Simulation summary

Task: estimate the HSE06 result for AgAl5 [P4/mmm].
Answer: density of states within about 0.4 eV of the Fermi level 0.324 states/eV per atom

Q: What does r2SCAN give for Zr_Sc (3-fold site) in Sc4InN3 [No. 194] (1 out of 24)?
A: The density of states within about 0.4 eV of the Fermi level is 0.252 states/eV per atom.

Task: estimate the HSE06 result for S_O (4-fold site) in NaBa2Ta3O9 [No. 164] (1 out of 18).
Answer: density of states within about 0.4 eV of the Fermi level 0.181 states/eV per atom

Task: estimate the HSE06 result for Ag_Zn in BaCaZn [No. 129] (1 out of 8).
Answer: density of states within about 0.4 eV of the Fermi level 0.819 states/eV per atom

Task: estimate the PBEsol result for Mg3Zr2 [R-3m].
Answer: density of states within about 0.4 eV of the Fermi level 0.801 states/eV per atom

Q: What does PBEsol give for a neutral Fe vacancy in Cu3FeSe4 [P-43m] (32-atom cell)?
A: The density of states within about 0.4 eV of the Fermi level is 0.610 states/eV per atom, the spin polarisation near the Fermi level is 25.51 %, the net spin moment of the cell is 7.736 μB and the largest spin moment on one atom is 2.419 μB.

Task: estimate the LDA result for TaVSi [P-62m].
Answer: density of states within about 0.4 eV of the Fermi level 0.983 states/eV per atom, spin polarisation near the Fermi level -0.65 % and largest spin moment on one atom 0.140 μB

Q: What does PBEsol give for B_C in MgHf2C [No. 160] (1 out of 7)?
A: The density of states within about 0.4 eV of the Fermi level is 0.653 states/eV per atom.

Q: What does r2SCAN give for N_i^{0} in Ti4N [No. 65] (periodic cell with 30 atoms)?
A: The density of states within about 0.4 eV of the Fermi level is 0.724 states/eV per atom.

Q: What does HISS give for Cr_Mo in Ta6NbMo [No. 65] (1 out of 4)?
A: The density of states within about 0.4 eV of the Fermi level is 0.917 states/eV per atom.

Q: What does TM give for a neutral O interstitial in Pt5S5Se4Te [P3m1] (45-atom cell)?
A: The density of states within about 0.4 eV of the Fermi level is 0.233 states/eV per atom.

Q: What does LDA give for Hg substituting for Al (site 4 of 6) in IrPtNi4Al6 [P1] (1 in 18)?
A: The density of states within about 0.4 eV of the Fermi level is 0.387 states/eV per atom.